Within r2SCAN, the (110) Au1 Ca5 Zn4 surface (P4/mmm) (10.2 Å slab) is found to have a γ_surf of 0.7 J m⁻².
Within MACE-MPA-0 (machine-learned potential), the (010) Al1 Co1 Ti1 surface (Cmcm) (10.4 Å slab) is found to have a γ_surf of 1.7 J m⁻².
The (110) surface of half-Heusler ZrPdGe (F-43m) (4.3 Å film) was studied in r2SCAN (remark: doubtful), where its γ_surf equals 1.8 J m⁻².
Within PET-OMat-S (machine-learned potential), the (001) Ge1 Mn2 surface (I4/mmm) (12.3 Å slab) is found to have a γ_surf of 0.8 J m⁻².